Calculated properties

DFT-r2SCAN run on reduced-density amorphous InGaZnO4 (ρ = 5.53 g cm⁻³), Ga atom (bonded to 4 O; 3.46 Å from the defect) at an O vacancy holding one H (charge +1; as H on metal; the missing O was bonded to 2 In and 1 Zn; nearest metals In at 1.9 Å, In at 2.0 Å, In at 3.2 Å, Zn at 3.4 Å and In at 3.4 Å) (remark: such values missed their lab check; a learned potential made the glass; includes a lasting rearrangement of the glass) finished: ⁷¹Ga QCC (C_Q) = -15.3 MHz, asymmetry η_Q of the quadrupole coupling tensor = 0.49